layered hexagonal (held flat) Al0.67Sc0.33N with Si on 6.25% of the cation sites and compensating vacancies on 2.08% of the cation sites, stress-free, one quasi-random Al28Sc16Si3N48 cell | HSE06 on r²SCAN+rVV10 geometries (remark: not checked against measurements) | energy relative to the wurtzite phase 109.4 meV per formula unit
bixbyite In2O3 in Ia-3, interstitial F, in its lowest form at each charge | hybrid DFT (HSE06) (remark: the same atoms are lower as another defect; not checked against measurements) | transition level above valence band (+1/0) 0.26 eV | pressure coefficient of the transition level's height above the valence band (+1/0) -9 meV/GPa | pressure coefficient of the transition level's depth below the conduction band (+1/0) 46 meV/GPa